Computed values

[r2SCAN+U] trigonal IrAlMnO6 in P-31c: O 2p electron count per atom (filled states) = 4.9, DOS-weighted average of E − E_F over occupied O 2p states = -4.10 eV
[DFT (r2SCAN)] monoclinic Zr4ON3F5 in P21/c: Zr 4d electron count per atom (filled states) = 1.8, occupied Zr 4d band center relative to the valence band maximum = -3.73 eV, O 2p electron count per atom (filled states) = 4.9, occupied O 2p band center relative to the valence band maximum = -4.00 eV, N 2p electron count per atom (filled states) = 4.1, occupied N 2p band center relative to the valence band maximum = -2.11 eV
[r2SCAN+rVV10] orthorhombic La4SiBiN in Cmcm: La 5d electron count per atom (filled states) = 1.9, DOS-weighted average of E − E_F over occupied La 5d states = -2.18 eV, La 4f electron count per atom (filled states) = 0.2, DOS-weighted average of E − E_F over occupied La 4f states = -2.03 eV, Si 3p electron count per atom (filled states) = 3.1, DOS-weighted average of E − E_F over occupied Si 3p states = -1.59 eV
[r2SCAN+U] orthorhombic CdCoAsO5H in Pnma: As 4s electron count per atom (filled states) = 0.5, occupied As 4s band center relative to the valence band maximum = -9.57 eV, As 4p electron count per atom (filled states) = 1.2, occupied As 4p band center relative to the valence band maximum = -5.67 eV, O 2p electron count per atom (filled states) = 5.1, occupied O 2p band center relative to the valence band maximum = -3.70 eV
[r2SCAN+U] rhombohedral ZnTiSnP3O12 in R3c: Sn 5p electron count per atom (filled states) = 0.9, occupied Sn 5p band center relative to the valence band maximum = -8.50 eV, P 3p electron count per atom (filled states) = 1.0, occupied P 3p band center relative to the valence band maximum = -7.80 eV, O 2p electron count per atom (filled states) = 5.0, occupied O 2p band center relative to the valence band maximum = -5.53 eV
[r2SCAN+rVV10] monoclinic C2H8N4O3 in P21/c: N 2p electron count per atom (filled states) = 4.0, occupied N 2p band center relative to the valence band maximum = -4.94 eV
[r2SCAN+U+rVV10] triclinic PdCuAg2Cl6 in P1: Ag 4d electron count per atom (filled states) = 9.9, occupied Ag 4d band center relative to the valence band maximum = -2.05 eV, Cu 3d electron count per atom (filled states) = 9.4, occupied Cu 3d band center relative to the valence band maximum = -3.95 eV, Pd 4d electron count per atom (filled states) = 8.8, occupied Pd 4d band center relative to the valence band maximum = -2.15 eV
[r2SCAN+rVV10] tetragonal RuFeS2 in P-4m2: Fe 3d electron count per atom (filled states) = 6.7, DOS-weighted average of E − E_F over occupied Fe 3d states = -2.93 eV, Ru 4d electron count per atom (filled states) = 7.2, DOS-weighted average of E − E_F over occupied Ru 4d states = -3.34 eV, S 3p electron count per atom (filled states) = 4.3, DOS-weighted average of E − E_F over occupied S 3p states = -5.41 eV
[r2SCAN+rVV10] monoclinic ScAg2Te3 in C2/m: Ag 4d electron count per atom (filled states) = 9.8, DOS-weighted average of E − E_F over occupied Ag 4d states = -4.31 eV, Sc 3d electron count per atom (filled states) = 1.8, DOS-weighted average of E − E_F over occupied Sc 3d states = -1.90 eV, Te 5s electron count per atom (filled states) = 1.8, DOS-weighted average of E − E_F over occupied Te 5s states = -10.90 eV
[DFT (r2SCAN)] Hf3Pd2PtGa3 in P-6: Ga 4s electron count per atom (filled states) = 1.1, DOS-weighted average of E − E_F over occupied Ga 4s states = -7.04 eV, Ga 4p electron count per atom (filled states) = 2.4, DOS-weighted average of E − E_F over occupied Ga 4p states = -3.14 eV
[r2SCAN+rVV10] cubic mercury selenide (HgSe) in Pm-3n: Hg 5d electron count per atom (filled states) = 10, DOS-weighted average of E − E_F over occupied Hg 5d states = -6.57 eV, Se 4p electron count per atom (filled states) = 4.9, DOS-weighted average of E − E_F over occupied Se 4p states = -2.43 eV
[r2SCAN+rVV10] rhombohedral In2BiCsBr6 in R3: Cs 5p electron count per atom (filled states) = 6.0, occupied Cs 5p band center relative to the valence band maximum = -8.69 eV, Bi 6s electron count per atom (filled states) = 2.0, occupied Bi 6s band center relative to the valence band maximum = -10.81 eV, Bi 6p electron count per atom (filled states) = 2.0, In 5s electron count per atom (filled states) = 1.9
[DFT (r2SCAN)] orthorhombic Ga10NiPr3 in Pmmm: Ga 4p electron count per atom (filled states) = 2.2, DOS-weighted average of E − E_F over occupied Ga 4p states = -3.27 eV
[DFT (r2SCAN)] rhombohedral SnZnAg2Cl6 in R3: Sn 5p electron count per atom (filled states) = 1.3, Cl 3p electron count per atom (filled states) = 5.6, occupied Cl 3p band center relative to the valence band maximum = -2.87 eV
[DFT (r2SCAN)] orthorhombic Cr2TbKO8 in P212121: O 2p electron count per atom (filled states) = 4.7, occupied O 2p band center relative to the valence band maximum = -2.00 eV
[r2SCAN+rVV10] tetragonal BiCa2 in I4/mmm: Bi 6s electron count per atom (filled states) = 1.8, occupied Bi 6s band center relative to the valence band maximum = -10.69 eV, Bi 6p electron count per atom (filled states) = 5.0, occupied Bi 6p band center relative to the valence band maximum = -2.15 eV
[DFT (r2SCAN)] hexagonal SnAuPdLa in P63mc: La 5d electron count per atom (filled states) = 2.1, DOS-weighted average of E − E_F over occupied La 5d states = -2.62 eV, La 4f electron count per atom (filled states) = 0.2, DOS-weighted average of E − E_F over occupied La 4f states = -2.23 eV, Pd 4d electron count per atom (filled states) = 9.3, DOS-weighted average of E − E_F over occupied Pd 4d states = -2.96 eV
[r2SCAN+rVV10] monoclinic SnPdS4 in P2/m: Pd 4d electron count per atom (filled states) = 8.5, occupied Pd 4d band center relative to the valence band maximum = -3.96 eV, Sn 5s electron count per atom (filled states) = 1.2, occupied Sn 5s band center relative to the valence band maximum = -7.78 eV, Sn 5p electron count per atom (filled states) = 2.0, S 3p electron count per atom (filled states) = 4.5
[DFT (r2SCAN)] CaMg2Au4 in Immm: Au 5d electron count per atom (filled states) = 9.8, DOS-weighted average of E − E_F over occupied Au 5d states = -4.75 eV
[r2SCAN+rVV10] orthorhombic CeLi5Te4 in Immm: Ce 5d electron count per atom (filled states) = 1.9, Ce 4f electron count per atom (filled states) = 1.3, occupied Ce 4f band center relative to the valence band maximum = -0.17 eV, Te 5s electron count per atom (filled states) = 1.7, occupied Te 5s band center relative to the valence band maximum = -10.76 eV, Te 5p electron count per atom (filled states) = 5.0
[r2SCAN+rVV10] Y8P3Te4Se in R-3m: Y 4d electron count per atom (filled states) = 2.1, P 3p electron count per atom (filled states) = 3.9, DOS-weighted average of E − E_F over occupied P 3p states = -3.48 eV, Te 5s electron count per atom (filled states) = 1.6, DOS-weighted average of E − E_F over occupied Te 5s states = -12.39 eV, Te 5p electron count per atom (filled states) = 4.6
[DFT (r2SCAN)] NbRhGa in P-62m: Ga 4p electron count per atom (filled states) = 2.3, DOS-weighted average of E − E_F over occupied Ga 4p states = -3.56 eV
[DFT (r2SCAN)] TiPd2Pt in Cmcm: Ti 3d electron count per atom (filled states) = 2.7, DOS-weighted average of E − E_F over occupied Ti 3d states = -2.77 eV, Pd 4d electron count per atom (filled states) = 9.3, DOS-weighted average of E − E_F over occupied Pd 4d states = -3.46 eV, Pt 5d electron count per atom (filled states) = 9.0, DOS-weighted average of E − E_F over occupied Pt 5d states = -3.73 eV
[r2SCAN+rVV10] triclinic C22H24N2O6S in P1: N 2p electron count per atom (filled states) = 2.7, occupied N 2p band center relative to the valence band maximum = -5.54 eV, S 3p electron count per atom (filled states) = 1.5, occupied S 3p band center relative to the valence band maximum = -6.95 eV
[DFT (r2SCAN)] rhombohedral Sc8OSe4S3 in R-3m: S 3p electron count per atom (filled states) = 4.7, DOS-weighted average of E − E_F over occupied S 3p states = -6.00 eV
[DFT (r2SCAN)] Sc2Zn3In3 in Pm: In 5p electron count per atom (filled states) = 2.7, DOS-weighted average of E − E_F over occupied In 5p states = -3.28 eV
[DFT (r2SCAN)] orthorhombic AlY3Ge3 in Cmcm: Ge 4p electron count per atom (filled states) = 3.0, DOS-weighted average of E − E_F over occupied Ge 4p states = -2.82 eV
[r2SCAN+rVV10] C8H3ClO3 in P-1: C 2p electron count per atom (filled states) = 2.5, occupied C 2p band center relative to the valence band maximum = -4.97 eV, H 1s electron count per atom (filled states) = 0.7, occupied H 1s band center relative to the valence band maximum = -5.52 eV, O 2p electron count per atom (filled states) = 4.5, occupied O 2p band center relative to the valence band maximum = -3.83 eV
[DFT (r2SCAN)] trigonal In2Pt4La3Ge2 in P-3m1: In 5s electron count per atom (filled states) = 1.2, DOS-weighted average of E − E_F over occupied In 5s states = -5.57 eV, In 5p electron count per atom (filled states) = 1.9, DOS-weighted average of E − E_F over occupied In 5p states = -3.24 eV, Ge 4s electron count per atom (filled states) = 1.4, DOS-weighted average of E − E_F over occupied Ge 4s states = -8.56 eV
[DFT (r2SCAN)] ScReGe2 in Pbam: Sc 3d electron count per atom (filled states) = 1.9, DOS-weighted average of E − E_F over occupied Sc 3d states = -2.45 eV, Re 5d electron count per atom (filled states) = 6.2, DOS-weighted average of E − E_F over occupied Re 5d states = -2.99 eV, Ge 4s electron count per atom (filled states) = 1.4, DOS-weighted average of E − E_F over occupied Ge 4s states = -9.31 eV
[DFT (r2SCAN)] Ba3Ga2Ge3 in Cmcm: Ba 5p electron count per atom (filled states) = 5.9, DOS-weighted average of E − E_F over occupied Ba 5p states = -14.13 eV, Ga 4s electron count per atom (filled states) = 1.2, DOS-weighted average of E − E_F over occupied Ga 4s states = -6.69 eV, Ga 4p electron count per atom (filled states) = 2.3, DOS-weighted average of E − E_F over occupied Ga 4p states = -3.65 eV
[DFT (r2SCAN)] BaAg5Sn7 in Imm2: Sn 5p electron count per atom (filled states) = 2.7, DOS-weighted average of E − E_F over occupied Sn 5p states = -3.16 eV